DFT results

r²SCAN predicts that the (100) surface of BaMo2TeO9 [P21] (ending in O (out of 3 O) over 2 O (out of 3 O) and Mo2O) has a surface energy of 0.48 J/m2.
r²SCAN gives the (011) surface of ZnMnScS4 [Imma] (ending in half a plane of Mn over Zn) a surface energy of 0.57 J/m2.
r²SCAN gives the (0001) facet of hexagonal PuH3 [P63/mmc, no. 194] (H-terminated, with PuH beneath) a surface energy of 0.75 J/m2.
r²SCAN predicts that the (001) facet of ScRh4In3 [I4/mmm, no. 139] (terminated by a half layer of In, with 2 Rh beneath) has a surface energy of 1.68 J/m2.
r²SCAN predicts that the (1-11) facet of Sr2Ru7O18 [P-1, no. 2] (terminated by 2 O (out of SrO6), with a half layer of Ru, a half layer of Ru, SrO4 (out of SrO6) and 3 O beneath) has a surface energy of 1.10 J/m2.
r²SCAN predicts that the (001) surface of BiInO3 [Pnma] (ending in 2 O over O) has a surface energy of 0.91 J/m2.
r²SCAN gives the (10-11) facet of Ba2Sr6Ca3 [R-3m, no. 166] (Sr-terminated, with Ca, Ba, Sr, Sr, Sr, Ca and Sr beneath) a surface energy of 0.41 J/m2.
r²SCAN+U gives the (001) surface of Ga2VMoO6 [C2/c] (ending in 3 O over Ga) a surface energy of 1.26 J/m2.
r²SCAN+U predicts that the (101) facet of Ba2CoO4 [Pnma, no. 62] (terminated by 2 O, with Ba beneath) has a surface energy of 0.73 J/m2.
r²SCAN predicts that the (211) facet of NaYTiO4 [Pbcm, no. 57] (terminated by O (out of Na2O), with 2 Na (out of Na2O) and 2 O beneath) has a surface energy of 1.13 J/m2.
r²SCAN gives the (011) facet of Ho2FeC4 [Ibam, no. 72] (C-terminated, with HoC beneath) a surface energy of 1.74 J/m2.
r²SCAN+rVV10 predicts that the (021) facet of PuBr3-type DyCl3 (Cl-terminated, with Dy beneath) has a surface energy of 0.24 J/m2.
r²SCAN predicts that the (001) facet of Ca3AlP3 [Pnma, no. 62] (terminated by a half layer of Ca, with Ca beneath) has a surface energy of 0.69 J/m2.
r²SCAN+rVV10 gives the (001) facet of Sr2ZnBiN [P21/m, no. 11] (Sr-terminated, with Bi beneath) a surface energy of 0.66 J/m2.
r²SCAN predicts that the (10-11) facet of Er5NiPb3 [P63/mcm, no. 193] (terminated by a half layer of Er2Ni, with Pb beneath) has a surface energy of 1.16 J/m2.
r²SCAN gives the (100) facet of β-LiGaO2 (LiGaO2-terminated, with LiGaO2 beneath) a surface energy of 1.50 J/m2.
r²SCAN gives the (001) facet of Zn3In2O6 [P21/m, no. 11] (terminated by 3 O, with 3 Zn beneath) a surface energy of 0.38 J/m2.
r²SCAN gives the (101) facet of BiCuOSe [P4/nmm, no. 129] (Se-terminated, with CuO beneath) a surface energy of 0.60 J/m2.
r²SCAN predicts that the (0001) facet of Sr2Rh3Ir [R-3m, no. 166] (terminated by a half layer of Ir, with Sr beneath) has a surface energy of 1.31 J/m2.
r²SCAN gives the (110) facet of MnTe2 [Pnnm, no. 58] (Te-terminated, with Te and 2 Mn beneath) a surface energy of 0.46 J/m2.
r²SCAN gives the (021) facet of Ba3Ag [Cmcm, no. 63] (Ba-terminated, with Ag beneath) a surface energy of 0.35 J/m2.
r²SCAN gives the (001) facet of GdMoO4Cl [C2/m, no. 12] (O-terminated, with Mo beneath) a surface energy of 0.34 J/m2.
r²SCAN gives the (110) facet of chalcopyrite BeGeP2 (P-terminated, with BeGe beneath) a surface energy of 1.12 J/m2.
r²SCAN gives the (001) facet of ZrTiBi [I4/mmm, no. 139] (Zr-terminated, with Bi beneath) a surface energy of 1.00 J/m2.
r²SCAN+rVV10 gives the (111) facet of rocksalt YTe [Fm-3m, no. 225] (terminated by a half layer of Te, with Y beneath) a surface energy of 0.97 J/m2.
r²SCAN predicts that the (001) surface of PrNi2Ge2 [I4/mmm] (ending in half a plane of Pr over Ge) has a surface energy of 1.43 J/m2.
r²SCAN+rVV10 gives the (011) facet of Cu2SO4 [Fddd, no. 70] (Cu-terminated, with O beneath) a surface energy of 0.66 J/m2.
r²SCAN gives the (101) facet of SrZnSbF [P4/nmm, no. 129] (Sr-terminated, with ZnF beneath) a surface energy of 0.55 J/m2.
r²SCAN+rVV10 predicts that the (100) facet of K2PdBr4 [P4/mmm, no. 123] (terminated by a half layer of K, with 2 Br beneath) has a surface energy of 0.24 J/m2.
r²SCAN gives the (010) surface of SrCa4O5 [C2/m] (ending in SrCa4O5 over SrCa4O5) a surface energy of 1.57 J/m2.
r²SCAN+rVV10 predicts that the (100) facet of La3Pt3Bi4 [I-43d, no. 220] (terminated by a half layer of La2Pt2, with 2 Bi beneath) has a surface energy of 1.11 J/m2.
r²SCAN predicts that the (11-2) facet of La2Si3O9 [C2/m, no. 12] (O-terminated, with O and 2 O beneath) has a surface energy of 0.93 J/m2.